Computed values

Within PBEsol+SOC, a sheet of InAlO3 (on the lattice of GaAlO3) (remark: doubtful) is found to have a directional harmonic mean hole mass ⟨1/mh*⟩⁻¹ of 6.165 m_e. Within LAK, a 2D form of Sb4Se3Te3 is found to have a calculated minimum direct band gap of 1.066 eV. Within PBE, rhombohedral ZrBaO2 in R3m, no. 160 (uniaxially strained by -3% along [0001], zero transverse strain) (remark: doubtful) is found to have a density of states within about 0.2 eV of the Fermi energy of 0.310 states/eV per atom. beta-Sn3N4 in P63/m (+2% biaxial strain in the (11-20) plane) was studied in PBE, where its volume per atom equals 17.4 Å^3/atom. Within r2SCAN, α-quartz SiO2 in P3221 (-0.5% biaxial strain in the (0001) plane) (remark: doubtful) is found to have a directional harmonic mean hole mass ⟨1/mh*⟩⁻¹ of 3.282 m_e. α-NiS in P6_3/mmc, no. 194 (under biaxial strain of +2% in the (0001) plane) was studied in PBEsol, where its density of states within about 0.2 eV of the Fermi energy equals 0.658 states/eV per atom, its average Fermi velocity equals 3.636 10⁵ m/s, its strain-induced change in total energy equals 7.756 meV atom⁻¹ and its average in-plane stress (tensile positive) equals 4.931 GPa. tetragonal Pb4SSe3 in P4/mmm, no. 123 (uniaxial strain ε = -4.5% along [001]) was studied in PET-OMat-S (machine-learned potential), where its strain-induced change in total energy equals 25.26 meV atom⁻¹ and its uniaxial stress σ (positive in tension) equals -6.766 GPa. Within PBE, a 2D form of TiSTe (both in-plane lattice constants changed by -1%) (remark: without LO-TO splitting) is found to have a highest optical phonon frequency at Γ of 355 1/cm.